[r2SCAN-D4/SMD//B3LYP-D4 with no outer waters] ligand-exchange equilibrium [BF3(OH)]⁻ + HF ⇌ [BF4]⁻ + H2O in water (remark: not checked against measurements, and ωB97M-V/SMD's mean absolute error on binding constants is 8.1 log units): log10 of the equilibrium constant at 25 °C = 8.2
[HSE06 ΔSCF on r2SCAN+rVV10 geometries] amorphous HfO2 surface at a coverage of 6.7 OH per nm², F atom (bonded to Cl; one of 2 alike) of intact adsorbed ClF3, adsorbed at a surface density of 0.84 × 10¹⁴ per cm² (remark: not checked against measurements; one small patch, and a learned potential made the glass; at best metastable, as a reacted form is lower; less sure, as electrons probably drifted into a level that the hole pulls down): core-level F 1s binding-energy shift (relative to F bonded to Cl in gaseous ClF3, 1.61 Å from its heavy neighbour) = -6.35 eV
[r2SCAN+rVV10] Hf0.5Zr0.5O2:Ge (Pca2₁, Ge on 9.38% of cation sites), mechanically free, single Zr15Hf14Ge3O64 SQS, monodomain, long axis as 1, polarization as 3, sign of P taken from the fluorite reference (remark: not checked against measurements): elastic constant C44 = 78 GPa, elastic constant C55 = 51 GPa, elastic constant C66 = 101 GPa
[rev-vdW-DF2 on r2SCAN+rVV10 geometries] low-density non-crystalline SiO2, one CH4 molecule, most favorable site in one cell, center to nearest glass atom 3.45 Å before insertion, shortest contact after insertion 2.72 Å for H–O (remark: not checked against measurements; the glass is a bond-switching model): solution energy (from the free gas, negative if bound) = -0.28 eV
[HSE06] elemental silicon, As_i defect (remark: a lower state may be missing; this method missed its lab check): transition level above valence band (+1/0) = 0.55 eV, transition level below conduction band (+1/0) = 0.59 eV, transition level above valence band (0/-1) = 0.91 eV, transition level below conduction band (0/-1) = 0.23 eV
[CCSD(T)//ωB97X-D3(BJ)] gaseous WF, name: tungsten monofluoride (remark: not checked against measurements): vertical electron affinity = 1.33 eV, adiabatic electron affinity = 1.34 eV, anion vertical detachment energy = 1.38 eV
[LC-ωPBE-D3(BJ)/SMD//B3LYP-D4] cleavage of the Si-N bond in Si(NH2)(OH)2-NHSiH3 (a Si3N4 model cluster) by aqueous F⁻, 3 additional explicit water molecules, 1 M etchant, associative mechanism (remark: this method missed its lab check): Gibbs energy of the third intermediate relative to the separated reactants (adduct, 25 °C) = 51.0 kJ/mol, Gibbs energy of the product complex relative to the separated reactants (25 °C) = 14.3 kJ/mol
[r2SCAN] H at an interstitial site in a-InGaZnO4, q = -1, hydroxyl site: O coordinated by In (2.24 Å), In (2.28 Å), In (2.40 Å), next O 2.13 Å away from H (remark: a learned potential made the glass; this method's wavenumbers just missed their lab check): harmonic O-H stretch wavenumber = 3599 cm-1, O-H bond length = 0.973 Å, Bader charge of H = 0.58 e